Simulation summary

Within PBEsol, hexagonal Ni$_3$Sn is found to have an average DOS within approximately ±0.4 eV of the Fermi level of 0.809 states/eV per atom.
Within HISS, Ag$_2$B [P6$_3$/mmc, hexagonal] is found to have an average DOS within approximately ±0.4 eV of the Fermi level of 0.269 states/eV per atom.
TaMoC$_2$ [P$\bar{6}$m2, hexagonal] (superlattice with 3/3 periodicity) was studied in r2SCAN, where its average DOS within approximately ±0.4 eV of the Fermi level equals 0.479 states/eV per atom.
Experimentally, CoNi (Fm-3m) has an ordered moment of 1.8 μB (for Co, neutron diffraction). CoNi [P4/nmm, tetragonal] (superlattice with 2/2 periodicity) was studied in r2SCAN, where its average DOS within approximately ±0.4 eV of the Fermi level equals 0.923 states/eV per atom, its near-E$_F$ spin polarization equals -72.79 % and its max. atomic spin moment m$_s$ equals 1.942 μB.
Within PBEsol, Ni$_2$C [P6$_3$/mmc, hexagonal] is found to have an average DOS within approximately ±0.4 eV of the Fermi level of 0.268 states/eV per atom.
AuIn$_2$Sn$_2$Sb [P2/m, monoclinic] (superlattice with 1/1 periodicity) was studied in r2SCAN, where its average DOS within approximately ±0.4 eV of the Fermi level equals 0.389 states/eV per atom.
Within PBEsol, Fe6AlCd [Pm-3] (1 + 1 superlattice) is found to have an average DOS within approximately ±0.4 eV of the Fermi level of 0.825 states/eV per atom, a near-E$_F$ spin polarization of -22.30 %, a max. atomic spin moment m$_s$ of 2.253 μB, a magnetocrystalline anisotropy energy (positive for an easy axis) of 0.000 meV per atom, a magnetocrystalline anisotropy energy per unit volume (positive values favor an easy axis) of 0.000 MJ/m³ and an orbital moment of the most magnetic element of 0.056 μB.
Within HSE06, IrAl$_2$ [Fm$\bar{3}$m, cubic] is found to have an average DOS within approximately ±0.4 eV of the Fermi level of 0.355 states/eV per atom.
Within LDA, CuRu$_4$ [C2/m, monoclinic] is found to have an average DOS within approximately ±0.4 eV of the Fermi level of 1.034 states/eV per atom.
Mn$_2$Cu$_5$Ni$_5$ [Pmm2, orthorhombic] (superlattice with 1/1 periodicity) was studied in HSE06 (remark: not the ground state), where its average DOS within approximately ±0.4 eV of the Fermi level equals 0.311 states/eV per atom, its near-E$_F$ spin polarization equals -28.00 % and its max. atomic spin moment m$_s$ equals 4.173 μB.
A15 V3Si [Pm-3n] was studied in r2SCAN+SOC, where its average DOS within approximately ±0.4 eV of the Fermi level equals 1.181 states/eV per atom.
Within SOGGA, LaCuZn$_2$Si [Imm2, orthorhombic] is found to have an average DOS within approximately ±0.4 eV of the Fermi level of 0.390 states/eV per atom.
Within BEEF-vdW, PdPt2NiSi2 [P3m1] is found to have an average DOS within approximately ±0.4 eV of the Fermi level of 0.310 states/eV per atom.
Within PBEsol, ordered Nb$_3$Te$_{0.5}$S$_{0.5}$ [F4$_1$32, cubic] (superlattice with 2/2 periodicity) is found to have an average DOS within approximately ±0.4 eV of the Fermi level of 0.588 states/eV per atom.
Within MS2, TaPd$_3$ [Pmmn, orthorhombic] is found to have an average DOS within approximately ±0.4 eV of the Fermi level of 0.519 states/eV per atom.
Within rVV10, Nb$_2$S [P4/nmm, tetragonal] is found to have an average DOS within approximately ±0.4 eV of the Fermi level of 0.627 states/eV per atom.
Within r2SCAN, Cu3FeSe4 [P-43m] is found to have an average DOS within approximately ±0.4 eV of the Fermi level of 0.476 states/eV per atom, a near-E$_F$ spin polarization of 61.87 %, a Voigt–Reuss–Hill shear modulus of 17.60 GPa, an E$_{Hill}$ of 45.13 GPa, a C11 of 58.57 GPa and a C12 of 22.50 GPa.
Within HSE06, ordered Hf$_{0.5}$Zr$_{0.5}$NiGe$_2$ [P4mm, tetragonal] is found to have an average DOS within approximately ±0.4 eV of the Fermi level of 0.422 states/eV per atom.
Within MS-B86bl, YNi$_4$In [F$\bar{4}$3m, cubic] is found to have an average DOS within approximately ±0.4 eV of the Fermi level of 0.760 states/eV per atom.
Au$_4$CuIn [Cmmm, orthorhombic] was studied in mBEEF, where its average DOS within approximately ±0.4 eV of the Fermi level equals 0.284 states/eV per atom.
Within HSE06, Ti$_2$Rh [I4/mmm, tetragonal] is found to have an average DOS within approximately ±0.4 eV of the Fermi level of 0.363 states/eV per atom.
Within TPSS, ZrVCN [Pmma] is found to have an average DOS within approximately ±0.4 eV of the Fermi level of 0.518 states/eV per atom.
Within PBEsol, MoPdPt [Cmme, orthorhombic] (superlattice with 2/2 periodicity) is found to have an average DOS within approximately ±0.4 eV of the Fermi level of 0.736 states/eV per atom, a Voigt–Reuss–Hill shear modulus of 118.4 GPa, an E$_{Hill}$ of 308.1 GPa, a Poisson's ratio (Hill) of 0.301, a polycrystalline longitudinal sound velocity of 5.290 km/s and a polycrystalline shear wave velocity of 2.821 km/s.
Fe$_2$MnPt$_2$Ni [P4mm, tetragonal] was studied in HSE06 (remark: not the ground state; doubtful: differences from other cells or methods may come from unequal k-meshes, smearings or other settings), where its average DOS within approximately ±0.4 eV of the Fermi level equals 0.381 states/eV per atom and its near-E$_F$ spin polarization equals -43.73 %.
Sn3Se [Pmm2] was studied in HSE06, where its average DOS within approximately ±0.4 eV of the Fermi level equals 0.338 states/eV per atom.
Within WC, Y6Ru4ZnCd [P4/mmm] (1 + 1 superlattice) (remark: doubtful: differences from other cells or methods may come from unequal k-meshes, smearings or other settings) is found to have an average DOS within approximately ±0.4 eV of the Fermi level of 0.652 states/eV per atom.
Within r2SCAN, ErIrGe3 [I4mm] is found to have an average DOS within approximately ±0.4 eV of the Fermi level of 0.774 states/eV per atom, a near-E$_F$ spin polarization of -65.87 % and a max. atomic spin moment m$_s$ of 2.504 μB.
Ca2LaGeN [P4/mmm] was studied in BLYP, where its average DOS within approximately ±0.4 eV of the Fermi level equals 0.089 states/eV per atom.
Pd$_2$AgHg [P4/mmm, tetragonal] was studied in LDA, where its average DOS within approximately ±0.4 eV of the Fermi level equals 0.274 states/eV per atom.
Mg$_2$YSiGe [Cmmm, orthorhombic] (superlattice with 1/1 periodicity) was studied in PBEsol, where its average DOS within approximately ±0.4 eV of the Fermi level equals 0.415 states/eV per atom.
Within MS-PBEl, ScSe [P63/mmc] is found to have an average DOS within approximately ±0.4 eV of the Fermi level of 0.488 states/eV per atom.
FeIr$_4$ZnGa$_2$ [P4/mmm, tetragonal] was studied in PBEsol, where its average DOS within approximately ±0.4 eV of the Fermi level equals 0.426 states/eV per atom, its near-E$_F$ spin polarization equals -27.38 %, its max. atomic spin moment m$_s$ equals 3.122 μB, its orbital moment of the most magnetic element equals 0.068 μB, its Voigt–Reuss–Hill shear modulus equals 101.5 GPa and its E$_{Hill}$ equals 268.4 GPa.